Crystal & Symmetry & System & Method & Work function [eV] & experiment \\
\hline
Y$_2$Pd$_2$Ga & P4/mbm & (100) facet, 11.2 Å thick layer & r²SCAN+D3(BJ)-ATM & 3.19 & - \\
Zr$_4$CuAs & P4/mcc & (101) facet, 6.2 Å thick layer & N12 & 3.19 & - \\
LaYRuCu & F$\bar{4}$3m & (110) facet, 9.8 Å thick layer & WC & 2.32 & - \\
SrB$_6$ (strontium hexaboride) & Pm$\bar{3}$m & (110) facet, 11.8 Å thick layer & r2SCAN & 4.89 & SrB6 (Pm-3m): work function = 2.67 eV (Richardson constant 0.14 A/cm2K2) \\